DFT results

crystal	symmetry	case	theory	remark	result
Cd$_2$Hg$_2$Mg$_3$Se$_{10}$Zn$_3$	Pm, No. 6	-	GGA-PBEsol	doubtful	extinction coefficient at 193 nm 1.778
RhPd$_3$Te$_6$ (rhodium palladium telluride)	R3, No. 146	Br atom occupying a Te lattice site (site 2 of 2), 1-in-18 replacement	r²SCAN	-	energy of substitution -0.2 eV
Sr$_2$CaTcO$_6$ (strontium calcium technetium oxide)	I4/m, No. 87	-	HSE	-	electronic DOS in a window of about ±0.4 eV centered on the Fermi energy 0.436 states/eV per atom
BaCa$_4$Pd$_5$ intermetallic	P4/mmm, No. 123	-	r²SCAN	-	a 3.582 Å; unit cell dimension c 17.81 Å
ZnTa2N4	Fd-3m	neutral Ta vacancy, 28-atom cell	PBE0	doubtful: the moment doesn't fit the electron count, so bands are partly filled on this k-mesh	calculated widest band gap in the vicinity of the Fermi level 0.217 eV; calculated energy of the lowest unoccupied state relative to the highest occupied state 0.000 eV; total spin moment m$_s$ of the cell 2.25 μB; largest on-site spin moment 0.487 μB
CCrNNb	R3m, No. 160	-	HSE12s	-	calculated E$_{gap}$ 0.0 eV
Hf$_2$N (dihafnium nitride)	P$\bar{3}$m1, No. 164	(10$\bar{1}$0) facet, 16.7 Å thick film	r²SCAN+SOC	doubtful: it includes the strain energy of another functional's geometry	surface energy γ 2.8 J/m²
Zr$_3$Ta$_2$AlC$_2$ (zirconium tantalum aluminum carbide)	P3m1, No. 156	(11$\bar{2}$0) facet, 4.7 Å thick film	GGA-PBEsol	-	surface energy γ 2.5 J/m²
low-pressure magnesium boronitride	-	Ge atom occupying a Mg lattice site (4-fold site), 1-in-24 replacement	DSH	-	calculated widest band gap in the vicinity of the Fermi level 2.020 eV; calculated energy of the lowest unoccupied state relative to the highest occupied state 2.020 eV
Ba$_4$OP$_2$	Cmce, No. 64	-	HSE	-	a 7.155 Å; b lattice parameter 16.60 Å; unit cell dimension c 7.471 Å; density ρ 4.695 g/cc; mean distance to the closest neighbouring atom 2.875 Å; minimum atomic pair distance r$_{min}$ 2.603 Å
Ti$_4$ZnN$_3$ (titanium zinc nitride)	P6$_3$/mmc, No. 194	-	r²SCAN+D3(BJ)-ATM	-	electronic DOS in a window of about ±0.4 eV centered on the Fermi energy 0.446 states/eV per atom
Rh$_3$Ni intermetallic	Pm$\bar{3}$m, No. 221	-	GGA-PBEsol	-	formation energy per atom 0.1 eV/atom